At the HSE06 on r2SCAN geometries level, 4H-SiC (P63mc) at a substitutional Sn doping level of 7.6×10²⁰/cm³ (1.56% of C lattice sites) (periodic array of neutral dopants, site beside 4 Si (hexagonal), at the undoped r2SCAN lattice, site symmetry 3m, no spin-orbit coupling) (remark: not checked against measurements; another form is close in energy, and other methods may prefer it) shows a calculated mean energy of the second-lowest Sn p level in the gap (above the valence band edge) of 1.07 eV, a calculated bottom of the second-lowest Sn p level in the gap (above the valence band edge) of 1.02 eV, a calculated top of the second-lowest Sn p level in the gap (above the valence band edge) of 1.14 eV, a filling of the second-lowest Sn p level in the gap of 100 % and a share on Sn of the second-lowest Sn p level in the gap of 32 %.